Simulation summary

| Crystal | Space group | Case | Method | Remark | ΔEf [eV] |
|---|---|---|---|---|---|
| In6GaAs7 | P1 | neutral In vacancy (site 1 of 6), 28-atom cell, from the pure elements | DFT (r2SCAN) | doubtful: it includes the strain energy of another functional's geometry | 3.80 |